Simulation summary

SevenNet-l3i5 (machine-learned potential) gives ScLiCs₂Cl₆ in Fm3̄m, cubic an energy of formation of -2.1 eV per atom.
PET-OMAD-S (machine-learned potential) gives Zn₄Pd₂Y₃ in C2/m, monoclinic a shear modulus (Hill average) of 27.29 GPa, a Young's modulus (Hill average) of 73.44 GPa, a Poisson's ratio (Hill average) of 0.345, a longitudinal speed of sound in a polycrystal of 4.011 km/s, a transverse speed of sound in a polycrystal of 1.950 km/s and an elastic Debye temperature of 244.2 K.
PBEsol gives Ba₆SiGeO₂ in P4/mmm, tetragonal a shear modulus (Hill average) of 27.21 GPa, a Young's modulus (Hill average) of 67.41 GPa, an elastic constant C11 of 84.83 GPa, an elastic constant C12 of 22.00 GPa, an elastic constant C13 of 22.15 GPa and an elastic constant C33 of 84.72 GPa.
LDA gives RuGe₃O₈ in Immm, orthorhombic a largest spin moment on one atom of 1.004 μB.
PBEsol predicts that NbLi₃SeTe₃ in R3m, rhombohedral has a density of 3.615 g/cm³, a mean distance to the nearest neighbour of 2.536 Å, a lattice constant a of 8.822 Å, a lattice constant c of 11.77 Å and a mean distance from the Li site to its 6 nearest neighbours of 2.886 Å.
r2SCAN+SOC gives Be₄KAs₃ in P4/mmm, tetragonal a calculated smallest direct gap of 1.124 eV.
GW (G0W0@HSE06) gives SnBrI in Pnma (+0.5% biaxial strain in the (001) plane) a calculated smallest direct gap of 3.644 eV.
r2SCAN predicts that lithium azide in R3̄m, rhombohedral ([0001], [11̄00] shear strain component = +2.25%) has an energy relative to the unstrained cell of -0.320 meV/atom and a shear stress of -0.416 GPa.